With sX-LDA, we obtain for Cs2O8IBr (I-4m2) a theoretical bandgap of 5.25 eV.

Calculations on tetragonal Cd₅S₃Se₂ (I4̄m2) (-1% uniaxial strain along [001]) with MVS yield a theoretical bandgap of 1.97 eV.

Calculations on tetragonal ZnSiN₂ (I4̄2d) with BEEF-vdW yield a theoretical bandgap of 3.16 eV.

With MS-PBEl, we obtain for β-TiBr₃ (at 3 GPa) a theoretical bandgap of 0.00 eV.

With HSEsol, we obtain for tetragonal Al₃BN₂P₂ (P4̄m2) a theoretical bandgap of 1.02 eV.

Calculations on monoclinic VTiS₃Se (Cm) with HSE yield a theoretical bandgap of 0.00 eV.

Calculations on tetragonal AlNi₂AgO₄ (I4̄2m) (on the lattice of AgZn2AlO4) with r²SCAN (remark: doubtful: the run may have ended in a false, metastable or unconverged electronic or spin state) yield a theoretical bandgap of 0.00 eV.

With TASK, we obtain for In3AlSbP3 (Pmm2) a theoretical bandgap of 1.52 eV.

Calculations on β-HfBaP₂O₈ (+0.75% biaxial strain in the (0001) plane) with revPBE0 yield a theoretical bandgap of 6.92 eV.

With PBEsol+DMFT, we obtain for orthorhombic Ti₂TaHfN₄ (Pmmm) a theoretical bandgap of 0.00 eV.

Calculations on Cd3SnSeTe3 (P4/mmm) with HSE yield a theoretical bandgap of 0.00 eV.

Calculations on cubic CuInSb (F4̄3m) with HSE12+SOC yield a theoretical bandgap of 0.00 eV.